DFT results

corundum (alumina), Hf–Zn complex (Hf(Al)–Zn(Al)) | HSE06 (remark: Hf_Al–Zn_Al(-2) is lower with its parts further apart) | spin magnetic moment in the -2 charge state 0 μ_B
hexagonal lanthanum oxide, N–Si complex (N(O)–Si(La)) | HSE06 (remark: N_O–Si_La(+5) may not be converged) | spin magnetic moment in the +5 charge state 1 μ_B
3C-silicon carbide, B–P complex (B(C)–P(Si)) | HSE06 | spin magnetic moment in the +1 charge state 1 μ_B | spin magnetic moment in the 0 charge state 0 μ_B
c-indium oxide, Al–Zr complex (Al(In)–Zr(In)) | HSE06 | spin magnetic moment in the +1 charge state 0 μ_B